First-principles data

## Ni4ZnAl3 (P4/mmm)
DFT (r2SCAN) results
Ni 3d partial density of states at the Fermi level per eV per Ni atom: 0.52
Zn 3d partial density of states at the Fermi level per eV per Zn atom: 0.011
Al 3p partial density of states at the Fermi level per eV per Al atom: 0.25

## titanium tungsten germanide (Ti$_{2}$WGe$_{6}$) (No. 21)
DFT (r2SCAN) results
Ti 3d partial density of states at the Fermi level per eV per Ti atom: 0.59
W 5d partial density of states at the Fermi level per eV per W atom: 0.51
Ge 4s partial density of states at the Fermi level per eV per Ge atom: 0.015
Ge 4p partial density of states at the Fermi level per eV per Ge atom: 0.086